Simulation summary

- trigonal ordered W0.5Mo0.5Si (P-3m1), (10-10) face, slab thickness = 8.1 Å: PET-OMAD-S (machine-learned potential) surface energy 2.31 J/m2
- K2S (Fm-3m), (111) surface, 17.2 Å film: HSEsol electron affinity 0.99 eV
- rhombohedral GeSb2Se4 (R-3m), (10-11) face, slab thickness = 10.6 Å: GGA-PBE surface energy 0.05 J/m2
- monoclinic ordered Mg0.5Zn0.5VF5 (C2): LDA+U volume 12.0 Å³/atom